r2SCAN+rVV10 gives zinc blende AlN with Mg on 12.5% of the cation sites and Ti on 12.5% of the cation sites (stress-free, one quasi-random Al36Mg6Ti6N48 cell) a volume per cation site of 21.76 Å^3. r2SCAN+rVV10 predicts that tetragonal (P42/nmc) ZrO2 (clamped to the polar phase's (111) plane at +2% biaxial strain, in its own lowest orientation) has a volume per cation site of 34.27 Å^3 and an in-plane film stress, averaged over the two in-plane directions (tensile > 0) of 4.3 GPa.